First-principles data

WCl4–O bond-breaking step WOCl4* → WCl4* + O* on Si-terminated t-WSi2(112) with 3.2 N(CH3)2 nm⁻² preadsorbed, in-plane cell area 1.24 nm² / r2SCAN+rVV10//rev-vdW-DF2 (remark: the same calculation in rev-vdW-DF2 missed its lab check on clean surfaces' barriers; the barrier may be far too high, as the path may not begin at the reactant's lowest pose; the surface itself rearranges; the path may rise further; any barrier to entering the layer is left out; only an estimate, as no saddle converged) / energy of the transition state relative to the gas-phase reactant -0.95 eV
elementary step H2O* → OH* + H* on the Ru(10-15) surface precovered by 1.2 chd nm⁻², 1.69 nm² cell, chd: 1,3-cyclohexadiene / optB88-vdW//rev-vdW-DF2 (remark: the same calculation in rev-vdW-DF2 missed its lab check on clean surfaces' barriers; any barrier to entering the layer is left out) / energy of the transition state relative to the gas-phase reactant -0.04 eV
conversion of surface-bound CH3CH2I to surface-bound CH2CH2I and one H adatom on Mo(110) with acac preadsorbed at an areal density of 2.3 nm⁻², 1.75 nm² cell, acac: acetylacetonate / r2SCAN+rVV10//rev-vdW-DF2 (remark: the same calculation in rev-vdW-DF2 missed its lab check on clean surfaces' barriers; the layer has a lower arrangement that the search missed; the path may rise further; any barrier to entering the layer is left out; only an estimate, as no saddle converged; a reactant or product has no intact minimum; further bonds break past the saddle) / energy of the transition state relative to the gas-phase reactant -0.93 eV
elementary step Si2H6* → SiH3SiH2* + H* on the Si termination of Mo3Si(110) at 7.4 nm⁻² Br precoverage, in-plane cell area 1.35 nm² / RPBE//rev-vdW-DF2 (remark: the layer rearranges into a higher form than its reference, and a lower one may exist) / energy of the transition state relative to the gas-phase reactant 1.91 eV
AlH(CH3)2* → AlH(CH3)* + CH3* on I-precovered, Al-terminated Al3Ti(110) (6.4 I/nm²), in-plane cell area 1.4 nm² / RPBE//rev-vdW-DF2 (remark: the layer has a lower arrangement that the search missed; the surface itself rearranges; counts from the reactant's rearranged layer; any barrier to entering the layer is left out) / energy of the transition state relative to the gas-phase reactant 0.80 eV
bond-breaking step CH3CH2I* → CH3CHI* + H* on chlorine-precovered rhodium (111), 6.0 Cl nm⁻², in-plane cell area 1.01 nm² / rev-vdW-DF2 (remark: this method missed its lab check on clean surfaces' barriers; any barrier to entering the layer is left out) / energy of the transition state relative to the gas-phase reactant -0.05 eV
reaction N2* → 2 N* on Si-terminated NbSi2(10-12) precovered with 5.9 N per nm², in-plane cell area 1.53 nm² / r2SCAN+rVV10//rev-vdW-DF2 (remark: the same calculation in rev-vdW-DF2 missed its lab check on clean surfaces' barriers; the surface itself rearranges; counts from the reactant's rearranged layer) / energy of the transition state relative to the gas-phase reactant 0.52 eV / energy of the transition state less that on the clean surface, both relative to the gas 0.29 eV
breakdown of SiH(CH3)3 already adsorbed on platinum (111) into SiH(CH3)2* and CH3* / RPBE//rev-vdW-DF2 (remark: it probably has a faster way to split) / energy of the transition state relative to the gas-phase reactant 1.61 eV
the reaction Ni(CH2CHCH2)2* → Ni(CH2CHCH2)(CH2CCH2)* + H* on Si-terminated NiSi2(111) precovered with 5.2 CH2CHCH2 per nm², 1.15 nm² cell / r2SCAN+rVV10//rev-vdW-DF2 (remark: the same calculation in rev-vdW-DF2 missed its lab check on clean surfaces' barriers; the layer has a lower arrangement that the search missed; the surface itself rearranges; the search may have missed a lower arrangement of the layer) / energy of the transition state relative to the gas-phase reactant 1.75 eV
reaction Ru(C6H6)(chd)* → Ru(cyclo[CH2CHCHCHCHCH])(C6H6)* + H* on Al/Ru-terminated RuAl(110), chd: 1,3-cyclohexadiene / RPBE//rev-vdW-DF2 (remark: the barrier may be too low, as DFT didn't follow the whole path) / energy of the transition state relative to the gas-phase reactant 0.93 eV
the reaction SiH2I2* → SiH2I* + I* on Ni-terminated δ-Ni2Si(100) (axes b < a < c) precovered with 2.9 CH2CHCH2 per nm², 1.05 nm² cell / optB88-vdW//rev-vdW-DF2 (remark: the same calculation in rev-vdW-DF2 missed its lab check on clean surfaces' barriers; the barrier may be too high, as the path starts above the reactants' lowest state; the saddle has no imaginary mode on a rigid slab; the layer rearranges into a higher form than its reference, and a lower one may exist; the barrier may be too low, as DFT didn't follow the whole path) / energy of the transition state relative to the gas-phase reactant -0.41 eV / energy of the transition state less that on the clean surface, both relative to the gas 1.84 eV
the reaction Co(acac)3* → Co(CH3C(O)CC(CH3)O)(acac)2* + H* on Co/Si-terminated CoSi2(110), acac: acetylacetonate / RPBE//rev-vdW-DF2 / energy of the transition state relative to the gas-phase reactant 2.51 eV
H2O(ads) → OH(ads) + H(ads) on MeCp-covered Ir(211) (1.6 MeCp/nm²), in-plane cell area 1.82 nm² / RPBE//rev-vdW-DF2 (remark: any barrier to entering the layer is left out) / energy of the transition state relative to the gas-phase reactant 0.39 eV
reaction TaH3Cp2* → TaH3(Cp)* + (Cp)* on N-terminated ε-TaN(10-11) / rev-vdW-DF2 (remark: this method missed its lab check; it probably has a faster way to split) / energy of the transition state relative to the gas-phase reactant -2.96 eV
splitting of surface-bound NH3 into surface-bound NH2 and H on the Al/Co-terminated (110) face of CoAl already carrying 6.6 AlCl adsorbates per square nanometer, in-plane cell area 0.91 nm² / optB88-vdW//rev-vdW-DF2 (remark: the same calculation in rev-vdW-DF2 missed its lab check on clean surfaces' barriers; any barrier to entering the layer is left out) / energy of the transition state relative to the gas-phase reactant 0.24 eV
the reaction TaBr5* → TaBr4* + Br* on Si-terminated TaSi2(10-12) precovered with 6.5 CH3 per nm², 1.53 nm² cell / optB88-vdW//rev-vdW-DF2 (remark: the same calculation in rev-vdW-DF2 missed its lab check on clean surfaces' barriers; the saddle has no imaginary mode on a rigid slab; the surface itself rearranges; the layer rearranges into a higher form than its reference, and a lower one may exist; getting through the layer probably has a higher barrier) / energy of the transition state relative to the gas-phase reactant -0.33 eV